Simulation summary

| formula | system | functional | remark | ¹⁷O QCC (C_Q) [MHz] |
|---|---|---|---|---|
| a-InGaZnO4 | O atom (bonded to 3 In; to 3 In and 1 Ga without the defect; 2.53 Å from the defect) at an O vacancy (charge +2; the missing O was bonded to 2 In and 2 Zn; nearest metals Zn at 2.1 Å, In at 2.3 Å, In at 2.4 Å, Zn at 2.6 Å and Ga at 3.2 Å) | LAK on r2SCAN geometries | such values missed their lab check; a learned potential made the glass | 3.93 |